{"compound": "SiH4 adsorbed on Si-terminated PtSi(011) (axes b < a < c) precovered with 4.4 PF3 per nm²", "system": "1.58 nm² cell", "method": "rev-vdW-DF2", "remark": "the layer rearranges into a lower form than its reference; the search may have missed a lower arrangement of the layer", "longest Si-H bond length within the adsorbate [Å]": 1.50}
{"compound": "monoclinic gallium oxide", "system": "nitrogen substituting for oxygen complexed with lithium substituting for gallium (N_O–Li_Ga), charge +1, spin 1, on the Ga site with 4 O at a mean 1.84 Å and the O site with 3 Ga at a mean 1.91 Å, about C1 symmetry", "method": "PBEsol on HSE06 geometries", "net spin on all the Ga atoms [electrons]": 0.09, "net spin on all the Li atoms [electrons]": 0.01, "net spin on all the N atoms [electrons]": 1.30, "net spin on all the O atoms [electrons]": 0.60}
{"compound": "gaseous GeF2Cl2", "system": "name: dichlorodifluorogermane", "method": "binary-encounter-Bethe (BEB) theory on G0W0 levels//ωB97X-D3(BJ)", "remark": "not checked against measurements", "electron-impact ionization rate coefficient (Maxwellian electrons, kT = 2 eV) [m³/s]": 7.7e-17, "electron-impact ionization rate coefficient (Maxwellian electrons, kT = 3 eV) [m³/s]": 1e-15, "electron-impact ionization rate coefficient (Maxwellian electrons, kT = 5 eV) [m³/s]": 9.2e-15, "electron-impact ionization rate coefficient (Maxwellian electrons, kT = 10 eV) [m³/s]": 6e-14}
{"compound": "addition channel of the gas-phase CrO2Cl2 + SiH2Cl2 reaction leading to CrO(SiH2ClO)Cl3", "method": "ωB97M-V//ωB97X-D3(BJ)", "remark": "not checked against measurements", "reaction enthalpy at 298 K [kJ/mol]": 75.9, "Gibbs energy of reaction at 100 °C and 1 bar [kJ/mol]": 137.7, "Gibbs energy of reaction at 200 °C and 1 bar [kJ/mol]": 155.3, "Gibbs energy of reaction at 300 °C and 1 bar [kJ/mol]": 172.8, "Gibbs energy of reaction at 400 °C and 1 bar [kJ/mol]": 190.3}
{"compound": "inward diffusion of S at the N-terminated ε-TaN(10-11) surface", "system": "θ = 1.2 S atoms nm⁻², penetration from the preferred surface site to the preferred site 2.15–4.3 Å deep", "method": "rev-vdW-DF2", "remark": "not checked against measurements; the saddle leads to a state with a displaced host atom", "overall barrier (without zero-point energy) [eV]": 9.95}
{"compound": "amorphous In-Ga-Zn oxide (In:Ga:Zn = 3:2:1)", "system": "O atom (neighbours Ga at 1.80 Å (which has 4 O), In at 2.15 Å (6 O), In at 2.22 Å (6 O); 2.6 Å from the defect) at an O vacancy (charge 0; the missing O was bonded to 1 In, 2 Ga and 1 Zn; nearest metals Ga at 1.8 Å, In at 1.8 Å, Zn at 2.5 Å, Ga at 2.5 Å and Ga at 3.5 Å), 1 eV broadening, energy scale calibrated to ZnO's measured peak", "method": "r2SCAN with a full core hole", "remark": "not checked against measurements; a learned potential made the glass", "peak cross-section of the O K-edge absorption (1st of 3 peaks) [Mb]": 1.12, "peak cross-section of the O K-edge absorption (2nd of 3 peaks) [Mb]": 0.95, "peak cross-section of the O K-edge absorption (3rd of 3 peaks) [Mb]": 0.41}
{"compound": "AlP (aluminum phosphide)", "space_group": "F-43m", "system": "cleavage on the (111) plane, complementary Al- and P-terminated surfaces, initial interplanar distance 2.37 Å at the cleavage plane", "method": "r2SCAN meta-GGA", "remark": "not checked against measurements", "peak traction (in rigid separation) [GPa]": 21.9, "opening at the peak traction [Å]": 0.64}
{"compound": "alpha-Al2O3", "space_group": "R-3c", "system": "Hf on Al's site next to a vacancy of Al, charge -3, spin 1/2, about C1 symmetry, nucleus: Al with 6 O at 1.85 to 2.01 Å, 3.62 Å from the atom with the most spin", "method": "HSE06 hybrid DFT", "quadrupole coupling eQVzz/h of ²⁷Al [MHz]": -5.81, "field-gradient asymmetry η": 0.43, "net spin on the atom (in its Voronoi cell) [electrons]": 0.006, "net s spin on the atom (in its PAW sphere) [electrons]": 0.003, "net p spin on the atom (in its PAW sphere) [electrons]": 0.003, "net d spin on the atom (in its PAW sphere) [electrons]": 0.001}
{"compound": "Sc at the Σ7 (321)[-111] symmetric tilt grain boundary in bcc Mo", "system": "substituting for Mo, 2.69 solute atoms per nm²", "method": "PBEsol + Landauer transport", "remark": "the same calculation in r2SCAN missed its lab check on pure metals' clean boundaries; the solute changed the boundary's structure; may not be converged", "specific resistance added to the clean boundary's [fΩ m²]": 0.15, "specific resistance [fΩ m²]": 0.888, "mean electron reflection probability [%]": 52.2, "Landauer conductance per area [×10¹⁵ S/m²]": 0.5882}
{"compound": "V-doped 3C-SiC (F-43m) with 3.12% of the C sites substituted (1.5×10²¹ cm⁻³)", "system": "regular array of uncharged dopant atoms, r2SCAN-optimized cell of the undoped host, site point group 3m, spin-orbit effects omitted", "method": "TASK on r2SCAN geometries", "remark": "not checked against measurements; the conduction band edge is ill-defined", "shift on doping of the fourth-lowest level into which the conduction band edge splits (majority spin) [eV]": 0.739, "spectral weight of the fourth-lowest level into which the conduction band edge splits (majority spin) [%]": 14}
{"compound": "amorphous mixed oxide of indium, gallium and zinc in the atomic proportions 1:1:2", "system": "Zn atom (bonded to 4 O; 2.70 Å from the defect) at interstitial H (charge +1; as a hydroxyl; nearest metals Ga at 2.5 Å, In at 2.7 Å, Zn at 2.7 Å, Zn at 2.7 Å and Zn at 2.9 Å)", "method": "HSE06 on r2SCAN geometries", "remark": "such values missed their lab check; a learned potential made the glass", "quadrupole coupling C_Q of ⁶⁷Zn [MHz]": 29.6}
{"compound": "CH3CHCH adsorbate on Ir(100)", "method": "rev-vdW-DF2", "remark": "some starts fell apart, so it may be short-lived", "shortest bond from adsorbate C to surface Ir [Å]": 2.03, "shortest bond from adsorbate H to surface Ir [Å]": 1.92, "longest C-H bond length within the adsorbate [Å]": 1.18, "longest C-C bond length within the adsorbate [Å]": 1.51}
{"compound": "the reaction CH3C(CH2)CH3* → CH3C(CH2)CH2* + H* on Al/Cu-terminated θ-CuAl2(101)", "method": "rev-vdW-DF2", "C-H distance in the transition state (breaking bond) [Å]": 1.81, "magnitude of the transition state's imaginary frequency (rigid slab) [cm-1]": 348, "net Bader charge on the adsorbate in the transition state [e]": -0.61, "zero-point correction to the forward barrier [eV]": -0.18}
{"compound": "amorphous mixed oxide of indium, gallium and zinc in the atomic proportions 1:4:1", "system": "O atom (bonded to 1 In and 2 Ga; 2.82 Å from the defect) at an O vacancy holding one H (charge -1; as H on metal; the missing O was bonded to 3 Ga; nearest metals Ga at 1.5 Å, Ga at 2.1 Å, Ga at 2.4 Å, Ga at 3.7 Å and Ga at 3.8 Å)", "method": "HSE06 on r2SCAN geometries", "remark": "such values missed their lab check; a learned potential made the glass; metals trap two of the electrons, and in HSE06 such forms are almost never as stable as charge +1", "quadrupole coupling C_Q of ¹⁷O [MHz]": 5.44}
{"compound": "amorphous Ga-Zn oxide (Ga:Zn = 1:5)", "system": "Zn atom (bonded to 4 O; 2.57 Å from the defect) at interstitial H (charge -1; as a hydroxyl; nearest metals Zn at 2.3 Å, Zn at 2.3 Å, Zn at 2.4 Å, Zn at 2.6 Å and Zn at 2.9 Å)", "method": "r2SCAN meta-GGA", "remark": "not checked against measurements; a learned potential made the glass; it may ionize in a larger cell; metals trap two of the electrons, and in HSE06 such forms are almost never as stable as charge +1; includes a lasting rearrangement of the glass; without the cell's charged background, about 0.2 eV higher per unit of positive charge; with the core hole its sign may differ", "initial-state Zn 1s binding-energy shift (relative to its element's mean in the defect-free film) [eV]": 0.00, "initial-state Zn 1s binding-energy shift (relative to the same atom without the defect) [eV]": -0.03}
{"compound": "SiH2CH3 adsorbed on Si-terminated tetragonal MoSi2(112) precovered with 1.8 C6H6 per nm²", "system": "1.65 nm² cell", "method": "rev-vdW-DF2", "shortest bond from adsorbate Si to surface Si [Å]": 2.37, "C-H bond length within the adsorbate [Å]": 1.10, "C-Si bond length within the adsorbate [Å]": 1.89, "longest Si-H bond length within the adsorbate [Å]": 1.51}